(11-20)-oriented trigonal Al2CuHf2Ni3 surface in No. 156, film 10.2 angstroms in thickness by PET-OMat-S (machine-learned potential) -> surface energy 2.0 J/m2
tetragonal ordered Mg0.5Zn0.5La in No. 123 by PBEsol -> density of states within about 0.4 eV of the Fermi level 0.940 states/eV per atom